[HSE06+D3] C20Br14N4 in P-1, #2, at p = 3 GPa: computed band gap E_g = 1.89 eV
[DFT-r2SCAN] LiAs3O8 in C2/m, #12, (001) in-plane biaxial strain of +3%, no out-of-plane cell relaxation: computed band gap E_g = 1.57 eV
[DFT-HSE06] ScGe2BiTe5 in P3m1: computed band gap E_g = 0.93 eV
[DFT-r2SCAN] Mg4CaBaP4 in Cmme, #67: computed band gap E_g = 1.01 eV